r²SCAN predicts that diffusion of the interstitial O along the coincidence interface of Al-terminated θ-CuAl2(001) with O-terminated α-quartz SiO2(0001) (matched at 3:5 surface cells, rotated by 15°, SiO2 strained by 3.5% and -0.4%) (remark: this method missed its lab check; an idealized interface) has a defect formation energy at the boundary minus that of the same defect in bulk CuAl2 of -1.08 eV.